Calculations on vanadium at the silicon position in TaSi₂ (tantalum disilicide) (P6₂22, no. 180) with optB86b-vdW on r2SCAN geometries (remark: not checked against measurements) yield a solution energy (against bulk V and bulk Si) of 1.31 eV. Calculations on rhodium at an interstitial site in Ta (elemental tantalum) (P4₂/mnm, no. 136) with PBEsol on r2SCAN geometries (remark: not checked against measurements) yield a solution energy (against bulk Rh) of 1.78 eV. Calculations on chromium at the titanium position in Ti₂CN (I4₁/amd, no. 141) (ordered alloy) with r2SCAN (remark: not checked against measurements) yield a solution energy (against bulk Cr and bulk Ti) of 2.41 eV. With DD-PBE0 on r2SCAN geometries, we obtain for interstitial Ni in amorphous Zr₂Al₂O₇ (net charge +2, Fermi energy at midgap, cell average over ground-state sites) (remark: not checked against measurements; a learned potential made the glass) a solution energy (against a free Ni atom) of -3.71 eV. With RPBE on r2SCAN geometries, we obtain for interstitial Ga in TaN (P-6m2) (remark: not checked against measurements; it pushes an atom of N off its site) a solution energy (against bulk Ga) of 9.98 eV. With PBE0-D3(BJ) on r2SCAN+rVV10 geometries, we obtain for one H2O molecule in non-crystalline La₂Si₂O₇ (lowest-energy site in one cell, centered 2 Å from the nearest atom of the pristine glass, shortest contact H–O 1.51 Å) (remark: not checked against measurements; a learned potential made the glass; bonds of the glass change; for the intact gas, which may also react with the glass) a solution energy (from the free gas, negative if bound) of -1.01 eV. With r2SCAN+rVV10 on rescaled r2SCAN geometries, we obtain for sulfur at an interstitial site in WSi₂ (tungsten silicide) (I4/mmm, no. 139) (lowest-energy site, S coordinated by 6 Si and 2 W, S from H₂S with H₂ as by-product) (remark: not checked against measurements) a solution energy (without zero-point energy) of 7.27 eV and a solution energy (with zero-point energy from r2SCAN) of 7.22 eV. With r2SCAN+rVV10 on r2SCAN geometries, we obtain for interstitial Sb in amorphous Al₂O₃ (net charge +1, Fermi energy at midgap, cell average over ground-state sites) (remark: not checked against measurements; a learned potential made the glass) a solution energy (against a free Sb atom) of -0.28 eV. With optB86b-vdW on r2SCAN geometries, we obtain for platinum at the boron position in HfB₂ (hafnium diboride) (P6/mmm, no. 191) (Δμ_i ≤ 0 and vacancy E_f ≥ 0 as the only bounds on the rich limits, no limits from other compounds) (remark: not checked against measurements; may not be converged with the cell's size) a solution energy (Hf-rich, Pt from bulk Pt) of 2.47 eV and a solution energy (B-rich, Pt from bulk Pt) of 4.03 eV. Calculations on a single Co interstitial in silicon-rich amorphous SiN:H with 13% H content (net charge -1, Fermi energy at midgap, cell average over ground-state sites) with PBEsol on r2SCAN geometries (remark: not checked against measurements; the glass is a bond-switching model; this method may prefer other sites) yield a solution energy (against bulk Co) of 1.06 eV and a solution energy (against a free Co atom) of -4.76 eV. Calculations on zinc at the nitrogen position in V₂N (divanadium nitride) (P3̄1m, no. 162) (lowest of the nonequivalent sites, elemental-reference or zero-vacancy-energy bounds for the rich limits, equilibrium with other compounds disregarded) with RPBE on r2SCAN geometries (remark: not checked against measurements) yield a solution energy (V-rich, Zn from bulk Zn) of 3.86 eV and a solution energy (N-rich, Zn from bulk Zn) of 6.41 eV. Calculations on an extra Sc atom in hydrogenated amorphous silicon carbide (SiC:H) with 42% H (charge 0, mean over cells' lowest sites) with PBEsol on r2SCAN geometries (remark: not checked against measurements; the glass is a bond-switching model; charge or spin leaves the guest in some cells) yield a solution energy (against bulk Sc) of 0.39 eV and a solution energy (against a free Sc atom) of -4.15 eV. With RPBE on rescaled r2SCAN geometries, we obtain for one F atom captured by the Mo monovacancy in MoC (molybdenum monocarbide) (P6̄m2, no. 187) (F at Mo vacancy, 5 Mo and 4 C neighbours, host C displaced off lattice sites, vacancy formation included, F from HF releasing H₂, elemental Mo reference) (remark: not checked against measurements) a solution energy (without zero-point energy) of 7.19 eV and a solution energy (with zero-point energy from r2SCAN) of 7.15 eV. Calculations on interstitial Y in a-Si:H with 10 at.% H (net charge +2, Fermi energy at midgap, cell average over ground-state sites) with r2SCAN+rVV10 on r2SCAN geometries (remark: not checked against measurements; a learned potential made the glass; charge or spin leaves the guest in some cells; the glass settled further in some cells) yield a solution energy (against bulk Y) of -1.15 eV and a solution energy (against a free Y atom) of -5.48 eV. With PBEsol on r2SCAN geometries, we obtain for Ir on Si's site in TiSi (Pnma) (remark: not checked against measurements) a solution energy (against bulk Ir and bulk Si) of 1.06 eV. With RPBE on r2SCAN geometries, we obtain for tantalum at an interstitial site in Mo₂C (molybdenum hemicarbide) (Pbcn, no. 60) (remark: not checked against measurements; it pushes an atom of Mo off its site) a solution energy (against bulk Ta) of 4.98 eV. With r2SCAN, we obtain for W on Sc's site in ScAl (Pm-3m) (remark: not checked against measurements) a solution energy (against bulk W and bulk Sc) of 2.39 eV. Calculations on interstitial Co in amorphous Na₂Si₂O₅ (net charge -1, Fermi energy at midgap, cell average over ground-state sites) with PBEsol on r2SCAN geometries (remark: not checked against measurements; a learned potential made the glass) yield a solution energy (against bulk Co) of 4.76 eV and a solution energy (against a free Co atom) of -1.06 eV. With optB86b-vdW on r2SCAN geometries, we obtain for vanadium at the aluminum position in Ta₂AlC (P6₃/mmc, no. 194) (remark: not checked against measurements) a solution energy (against bulk V and bulk Al) of 1.11 eV. With PBEsol on rescaled r2SCAN geometries, we obtain for interstitial Cl in TiSi2 (Cmcm) (most stable site, Cl next to 4 Si and 3 Ti, host Si displaced off the lattice sites, Cl taken from Cl2 gas) (remark: not checked against measurements) a solution energy (without zero-point energy) of 5.60 eV and a solution energy (with zero-point energy from r2SCAN) of 5.66 eV. With PBE0-D3(BJ) on r2SCAN+rVV10 geometries, we obtain for one HF molecule in a-SiO_x with x = 1.75 (simulation cell: Si₄₀O₇₀) (lowest-energy site in one cell, centered 2.61 Å from the nearest atom of the pristine glass, shortest contact H–O 1.67 Å) (remark: not checked against measurements; the glass is a bond-switching model) a solution energy (from the free gas, negative if bound) of -0.54 eV. With RPBE on r2SCAN geometries, we obtain for interstitial Re in MoN (Pnma) (remark: not checked against measurements; the perfect host can distort, which makes this less sure) a solution energy (against bulk Re) of 7.61 eV. With RPBE on r2SCAN geometries, we obtain for interstitial Pd in amorphous Ti₃₈B₂₅N₃₇ (largest-void insertion with ionic relaxation, mean of the per-site values) (remark: not checked against measurements; a learned potential made the glass) a solution energy (against bulk Pd) of 0.82 eV. Calculations on hafnium at the zirconium position in ZrB₂ (zirconium boride) (P6/mmm, no. 191) with RPBE on r2SCAN geometries (remark: not checked against measurements; may not be converged with the cell's size) yield a solution energy (against bulk Hf and bulk Zr) of 0.05 eV.